First-principles data

At the r2SCAN molecular dynamics level, one impact of a neutral 5 eV Cl atom on reconstructed clean β-Si3N4(0001) (at normal incidence, lateral offsets 1.78 Å from N (0.8 Å down from the top) and 0.46 Å from Si (1.9 Å down from the top), surface at 0 K) (remark: the total energy wasn't well conserved; one trajectory, not a mean) shows a highest recoil energy among the slab's silicon atoms of 0.71 eV and a highest recoil energy among the slab's nitrogen atoms of 0.44 eV.